{"formula": "Y6Ni2LiCu3Al6", "sg": "P-6", "xc": "r2SCAN", "remark": "doubtful: it includes the strain energy of another functional's geometry", "ΔH_mix relative to Y3NiCu2Al3 (P-62m) and Y3NiLi2Al3 (P-62m) [meV per atom]": 1.678}